Simulation summary

Task: estimate the PBEsol result for a (110) superlattice of perovskite SrTiO3 and BaTiO3 (2 and 2 cation planes in turn, stress-free) (remark: not checked against measurements).
Answer: formation energy relative to 0.5 perovskite SrTiO3 + 0.5 perovskite BaTiO3 17.3 meV per formula unit